Computed values

Compound  Symmetry  Functional  Static dielectric constant κ
rosiaite-type MnSb2O6  -  r²SCAN+U and HSE06  11
titanium platinum indium antimonide (Ti2Pt2InSb)  I-42d, no. 122  r²SCAN  25
calcium magnesium selenide (CaMg2Se3)  Immm, no. 71  r²SCAN  20
C4H12BKO12Sr  P1, no. 1  r²SCAN and r²SCAN+rVV10  5
BSeF  R3m  r²SCAN and r²SCAN+rVV10  6
barium tantalum vanadium oxide (BaTaV2O8)  P1, no. 1  r²SCAN+U and HSE06  25
LaMg2H7  P41212  r²SCAN  17
strontium cobalt rhodium oxide (Sr3CoRhO6)  C2/c, no. 15  r²SCAN+U and HSE06  13